## CuTe2I (space group P21/c)
r2SCAN+rVV10 shifted to the HSE06 gap results
static refractive index n(0): 3.19
optical permittivity ε_opt: 10.2
optical constant n at 589 nm: 4.11
long-wavelength refractive-index anisotropy: 0.374
birefringence Δn at 589 nm: 0.360
direct-transition absorption onset at α = 1 × 10⁴ cm⁻¹: 1.63 eV

## tetragonal ordered GaSb0.75As0.25 (space group I-42m)
r2SCAN+rVV10 shifted to the HSE06 gap results
static refractive index n(0): 3.63
optical permittivity ε_opt: 13.2
optical constant n at 589 nm: 4.74
long-wavelength refractive-index anisotropy: 0.009
birefringence Δn at 589 nm: 0.007
direct-transition absorption onset at α = 1 × 10⁴ cm⁻¹: 0.95 eV
expt.: GaSb0.75As0.25 (alloy): electronic permittivity = 12.1 (film, 77 K, spectral thermal emittance)

## monoclinic SnH4 (space group C2/c)
r2SCAN+rVV10 shifted to the HSE06 gap results
static refractive index n(0): 1.71
optical permittivity ε_opt: 2.91
optical constant n at 589 nm: 1.74
long-wavelength refractive-index anisotropy: 0.016
birefringence Δn at 589 nm: 0.018
Abbe no.: 31

## tetragonal PbAu2F8 (space group I422)
r2SCAN shifted to the HSE06 gap results
static refractive index n(0): 1.71
optical permittivity ε_opt: 2.93
optical constant n at 589 nm: 1.75
long-wavelength refractive-index anisotropy: 0.116
birefringence Δn at 589 nm: 0.128
Abbe no.: 29

## KGaOS (space group Pmc21)
r2SCAN shifted to the HSE06 gap results
static refractive index n(0): 1.86
optical permittivity ε_opt: 3.47
optical constant n at 589 nm: 1.91
long-wavelength refractive-index anisotropy: 0.178
birefringence Δn at 589 nm: 0.214
Abbe no.: 23

## MnCr2O8 (space group P-3)
r2SCAN+U+rVV10 shifted to the HSE06 gap results
static refractive index n(0): 2.39
optical permittivity ε_opt: 5.69
optical constant n at 589 nm: 2.58
long-wavelength refractive-index anisotropy: 0.038
birefringence Δn at 589 nm: 0.000
Abbe no.: 8.3

## Cs4OBr2 (space group I4/mmm)
r2SCAN+rVV10 shifted to the HSE06 gap results
static refractive index n(0): 1.67
optical permittivity ε_opt: 2.78
optical constant n at 589 nm: 1.70
long-wavelength refractive-index anisotropy: 0.053
birefringence Δn at 589 nm: 0.076
direct-transition absorption onset at α = 1 × 10⁴ cm⁻¹: 3.56 eV

## monoclinic Sr2AgMoO6 (space group P21/c)
r2SCAN shifted to the HSE06 gap results
static refractive index n(0): 2.92
optical permittivity ε_opt: 8.52
optical constant n at 589 nm: 1.80
long-wavelength refractive-index anisotropy: 0.482
birefringence Δn at 589 nm: 0.260
direct-transition absorption onset at α = 1 × 10⁴ cm⁻¹: 1.52 eV

## tetragonal NH4CsBr2 (space group I41/amd)
r2SCAN shifted to the HSE06 gap results
static refractive index n(0): 1.60
optical permittivity ε_opt: 2.57
optical constant n at 589 nm: 1.63
long-wavelength refractive-index anisotropy: 0.015
birefringence Δn at 589 nm: 0.016
Abbe no.: 35

## monoclinic LiMgCl3 (space group C2/m)
r2SCAN shifted to the HSE06 gap results
static refractive index n(0): 1.70
optical permittivity ε_opt: 2.88
optical constant n at 589 nm: 1.72
long-wavelength refractive-index anisotropy: 0.005
birefringence Δn at 589 nm: 0.006
Abbe no.: 51

## rhombohedral LaIClF (space group R3m)
r2SCAN+rVV10 shifted to the HSE06 gap results
static refractive index n(0): 1.95
optical permittivity ε_opt: 3.80
optical constant n at 589 nm: 2.00
long-wavelength refractive-index anisotropy: 0.001
birefringence Δn at 589 nm: 0.000
Abbe no.: 25

## rhombohedral RbErS2 (space group R-3m)
r2SCAN+rVV10 shifted to the HSE06 gap results
static refractive index n(0): 2.14
optical permittivity ε_opt: 4.59
optical constant n at 589 nm: 2.23
long-wavelength refractive-index anisotropy: 0.078
birefringence Δn at 589 nm: 0.098
Abbe no.: 17